With optB88-vdW, we obtain for NiAuAl2 [P3m1] a calculated band-gap energy of 0.0 eV. With r2SCANh, we obtain for Mg2SCl2 [R-3m] a calculated band-gap energy of 5.4 eV. With hybrid DFT (HSE06), we obtain for Y4RuNi3 [P4/mmm] a calculated band-gap energy of 0.0 eV. As measured, unstrained ZnTe (F-43m) has a band gap of 2.26 eV (298 K). Calculations on ZnTe ((001) biaxial strain, ε∥ = -1.5%, ε⊥ = 0) with DFT (PBEsol) yield a calculated band-gap energy of 1.4 eV.